Simulation summary

Task: estimate the r²SCAN molecular dynamics result for one impact of a neutral 15 eV Ar atom on W(110) loaded with 14.2 F per nm², starting from the bare surface (normal-incidence trajectory aimed 0.1 Å off the highest atom (F), 0.08 Å from F at height 1.6 Å above the top and 1.37 Å from top-level W, slab at 0 K, depths from the highest host atom, positive downward) (remark: one trajectory, not a mean).
Answer: projectile KE after 75.9 fs 3.23 eV and projectile KE after 92.2 fs 3.22 eV

Task: estimate the r²SCAN molecular dynamics result for one impact of a neutral 25 eV He atom on fluorinated m-HfO2(-111) slab with F coverage of 18.3 nm⁻² (perpendicular impact on a slab at 0 K, lateral offsets of 1.14 Å from F lying 1.0 Å above the uppermost host atom and 1.30 Å from Hf lying 0.5 Å below it, depth positive below that atom) (remark: the total energy wasn't well conserved; one trajectory, not a mean).
Answer: projectile KE after 312.8 fs 0.35 eV

Q: What does r²SCAN molecular dynamics give for one impact of a neutral 25 eV Ar atom on Cl-terminated Si(100)-(2×1) with 6.8 Cl per nm² replaced by F (along the normal, straight-in line passing 1.31 Å from Si (z = −2.5 Å) and 0.63 Å from Si (z = −3.8 Å), z from the top, slab at 0 K, depth convention positive below the host's highest atom) (remark: one trajectory, not a mean)?
A: The projectile KE after 541.1 fs is 0.09 eV.

Q: What does r²SCAN molecular dynamics give for one impact of a neutral 25 eV Ar atom on Cl-covered α-cristobalite SiO2(101) (4.9 Cl atoms/nm²) (perpendicular impact on a slab at 0 K, lateral offsets of 1.52 Å from Cl lying 1.5 Å above the uppermost host atom and 1.48 Å from Si lying 0.5 Å below it, depth positive below that atom) (remark: one trajectory, not a mean)?
A: The projectile KE after 34 fs is 13.74 eV, the projectile KE after 42 fs is 13.30 eV, the projectile KE after 58.5 fs is 9.59 eV, the projectile KE after 83.8 fs is 4.22 eV, the projectile KE after 115.4 fs is 2.01 eV and the projectile KE after 198.5 fs is 0.36 eV.